formula  space group  case  method  remark  result
α-cristobalite SiO2(101) with 4.9 NH2 per nm²  -  etch step (*O)SiF3 + H2O(g) → *OH + SiF3(OH)(g) (H2O breaking the last Si-O back bond; once the site has reacted with 2 HF), 1.63 nm² cell  rev-vdW-DF2//r2SCAN+rVV10  not checked against measurements; the surface is metastable, as it has a lower form  E_ads = E(surface + reactant) − E(surface) − E(reactant) -0.54 eV; ΔE_rxn with reactants and products at infinite separation 0.45 eV; reaction energy from separated reactants to separated products at the most favorable site found 0.24 eV; reaction energy from separated reactants to adsorbed products -0.32 eV
trigonal Nb₂N  P-31m  Be in solid solution, rich limits set by the pure elements or spontaneous vacancies, ignoring other compounds  PBEsol on r2SCAN geometries  the same calculation in r2SCAN missed its lab check  Nb-rich equilibrium activation enthalpy of diffusion via V_Nb, with its most stable site as the zero of energy 6.84 eV; equilibrium activation energy for diffusion by the Nb vacancy mechanism, relative to its most stable site (N-rich limit) 3.90 eV
surface reaction Si₃H₈(ads) + Br(ads) → SiH₃SiH₂SiH₂(ads) + HBr(ads) on Si-terminated hexagonal MoSi₂(10-11)  -  -  r2SCAN+rVV10//rev-vdW-DF2  the same calculation in rev-vdW-DF2 missed its lab check; the surface itself rearranges  Ea relative to separately adsorbed reactants 1.98 eV
W(CH₃) adsorbate on tetragonal WSi₂(112) (Si termination) precovered with CH at 4.8 nm⁻²  -  1.24 nm² cell  rev-vdW-DF2  this method missed its lab check on clean surfaces; the surface itself rearranges  formation energy w.r.t. W(s) + CH₄(g) + H₂(g) 0.87 eV; change in adsorbate binding energy from the clean surface (positive = weakened, negative = strengthened) -0.12 eV
ZnEt2 adsorbed on hydroxylated MgO(111), with 13.1 bridging OH per nm²  -  coverage 1.09 per nm², intact  r2SCAN+rVV10  not checked against measurements  adsorption energy E_ads (negative = exothermic) -0.74 eV
the gas-phase oxidative addition Ir(CH2CHCH2)(CO)3 + CH3OH → IrH(CH2CHCH2)(CH3O)(CO)3  -  -  transition-state theory with Eckart tunneling on ωB97M-V//ωB97X-D3(BJ)  this method missed its lab check on rates; may be far slower at low pressure  log10 k at 100 °C (high-pressure limit, k in cm³ molecule⁻¹ s⁻¹) -40.3; log10 k at 200 °C (high-pressure limit, k in cm³ molecule⁻¹ s⁻¹) -34.9; log10 k at 300 °C (high-pressure limit, k in cm³ molecule⁻¹ s⁻¹) -31.3; log10 k at 400 °C (high-pressure limit, k in cm³ molecule⁻¹ s⁻¹) -28.7
sapphire (Al₂O₃)  -  Al-site Ca complexed with Al-site Ca, in its lowest form at each charge  DD-r2SCAN  the pair may not be bound; not checked against measurements  relaxation volume at charge -2, Fermi level at the top of the valence band 25.1 Å^3; ΔV_rel (q = -2, EF = EC) 9.0 Å^3; rate of change of the formation energy with equibiaxial tensile strain in (001), charge -2, Fermi level at the top of the valence band -1027 meV/%; dE_f/dε for uniaxial stress ∥ [100] (ε > 0 in tension, q = -2, EF = E_VBM, min. over orientations) -386 meV/%; max. dE_f/dε over orientations (uniaxial stress ∥ [100], tensile ε > 0, q = -2, EF = E_VBM) -341 meV/%
Ge(111), with one H on each top Ge atom  -  etch step (*Ge)GeF3 + H(g) → *Ge• + GeHF3(g) (H• breaking the last Ge-Ge back bond), 1.25 nm² cell  RPBE//r2SCAN+rVV10  not checked against measurements  ΔE (separated reactants → separated products) -1.15 eV; reaction energy from the separated reactants to the adsorbed products, before desorption -1.02 eV; E_des of the gaseous product -0.14 eV
bixbyite In₂O₃  -  In-site Be, charge +1, spin 1, on the In site with 6 O at a mean 2.19 Å, about C1 symmetry, nucleus: In with 6 O at 2.14 to 2.32 Å, 2.24 Å from the atom with the most spin  hybrid DFT (HSE06)  a lower, rearranged state exists; the isotropic part lacks core polarization  isotropic part of the ¹¹⁵In hyperfine interaction -37.8 MHz; b(¹¹⁵In) (A∥ = a + 2b) -1.03 MHz
zinc-blende AlAs  F-43m  Se on As's site, in its lowest form at each charge  DD-r2SCAN  not checked against measurements  isotropic elastic dipole in charge state +1 with the Fermi level at the VBM (positive for lattice expansion) 0.4 eV
TaSi2  P6222  free-standing 0.58 nm diameter [10-10] nanowire, 15 atoms per repeat, as Ta5Si10  PBEsol + non-self-consistent spin-orbit coupling on rescaled r2SCAN geometries  partly reconstructed from the ideal cut  g(EF), electronic density of states per atom at the Fermi level 0.367 states/(eV atom)
zinc-blende ZnSe  F-43m  vacancy of Zn, charge -2, atom: Zn with 4 Se at 2.38 to 2.49 Å, 3.9 Å from the defect  PBEsol ΔSCF on r2SCAN geometries  such values missed their lab check, which had only other elements  Zn 2p binding energy shift with respect to the pristine bulk -0.74 eV
zinc-blende InP  -  In-site Mg complexed with a P-on-In antisite defect, charge 0, spin 1/2, about C1 symmetry, nucleus: In with 4 P at 2.54 to 2.61 Å, 6.43 Å from the atom with the most spin  hybrid DFT (HSE06)  the isotropic part lacks core polarization  isotropic part of the ¹¹⁵In hyperfine interaction 121 MHz; b(¹¹⁵In) (A∥ = a + 2b) 5.80 MHz
β-Ga2O3  C2/m  In on Ga's site next to Mg on Ga's site, charge +1, spin 1, on the Ga site with 6 O at a mean 2.00 Å and the Ga site with 6 O at a mean 2.00 Å, about C1 symmetry, nucleus: Ga with 6 O at 1.92 to 2.12 Å, 2.12 Å from the atom with the most spin  DD-PBE0 on HSE06 geometries  the isotropic part lacks core polarization  isotropic hyperfine parameter a(⁶⁹Ga) -18.4 MHz; dipolar hyperfine coupling T(⁶⁹Ga) (A∥ = A_iso + 2T) 0.17 MHz
hexagonal La₂O₃  -  La-site Ca  DD-RSH-CAM  a further charge may be stable; this method missed its lab check  most positive thermodynamically stable charge state 1 e; lowest stable charge state -1 e
wurtzite AlN  -  Al-site Mg complexed with a vacancy on the N sublattice, charge +1, spin 1/2, about Cs symmetry, nucleus: Al with 3 N at 1.83 to 1.85 Å, with the most spin, mean of 2 alike  hybrid DFT (HSE06)  the isotropic part lacks core polarization  principal ²⁷Al hyperfine coupling of smallest magnitude 45.8 MHz; principal ²⁷Al hyperfine coupling of second-largest magnitude 46.1 MHz; aluminum-27 A-tensor principal value with the largest magnitude 86.7 MHz
zinc-blende ZnS  F-43m  Zn-site Al complexed with Zn-site Al, in its lowest form at each charge  hybrid DFT (HSE06)  the pair may not be bound; not checked against measurements  E(2+/0) - E_VBM 3.03 eV; pressure coefficient of the (+2/0) charge transition level with respect to the valence band edge -17 meV/GPa; pressure dependence of the (+2/0) level depth below EC, d(EC − ET)/dP 80 meV/GPa
cubic CaO  Fm-3m  in tension along [110], other stresses relaxed  DFT (r2SCAN)  past the first instability in r2SCAN  ΔV/V0 at 32.5% tensile strain 24.0 %; ΔV/V0 at 35% tensile strain 26.5 %; ΔV/V0 at 37.5% tensile strain 29.0 %
PtF₆* → PtF₅* + F* on Pt(111)  -  -  rev-vdW-DF2  this method missed its lab check  reaction barrier measured from the adsorbed reactant 0.89 eV; ETS relative to the gas-phase reactant -2.35 eV
gaseous Rh(hfac)(CO)2  -  name: dicarbonyl(hexafluoroacetylacetonato)rhodium  binary-encounter-Bethe (BEB) theory on G0W0 levels//ωB97X-D3(BJ)  not checked against measurements  maximum total electron-impact ionization cross section 29.5 Å²; energy of the electron-impact ionisation cross-section maximum 100 eV
planar-constrained hexagonal h-Al₀.₇₅Sc₀.₂₅N doped with Zr on 6.25% of cation sites and charge-balanced by 2.08% cation vacancies  -  clamped to the wurtzite phase's (0001) plane at +3% biaxial strain, one quasi-random Al32Sc12Zr3N48 cell  DFT (PBEsol)  the same calculation in HSE06 missed its lab check  calculated band gap (counting any defect levels) 1.6 eV
cubic GaSb  F-43m  under a constant hydrostatic pressure of 8 GPa, in shear on (111) along [11-2], other stresses relaxed, stress and strain counted from the hydrostatic state  HSE06 on r2SCAN geometries  on a coarse k-mesh that may miss the band edges  Eg at σ_max(r2SCAN) 0.00 eV
diamond cubic Si  Fd-3m  substitutional Sn dopant complexed with a substitutional Zn dopant, net spin 1 μB at charge -1 and 0 μB at charge -2  hybrid DFT (HSE06)  -  E(1-/2-) - E_VBM 0.94 eV; E_CBM - E(1-/2-) 0.20 eV
conversion of adsorbed HCOOH to adsorbed HCOO plus adsorbed hydrogen on Ru(10-15) covered beforehand by 1.2 DMPD per nm²  -  1.69 nm² cell, dmpd: 2,4-dimethylpentadienyl  RPBE//rev-vdW-DF2  not checked against measurements  surface reaction energy ΔE, each adsorbate in its own cell -1.37 eV